* InGaZnO4 (amorphous, quench rate = 3 K/ps), In atom (bonded to 7 O at 2.14 to 2.46 Å), pristine, quenched model 7: HSE06 on r2SCAN geometries (remark: such values missed their lab check, which had only other elements; a learned potential made the glass) quadrupole coupling constant C_Q of ¹¹⁵In -135 MHz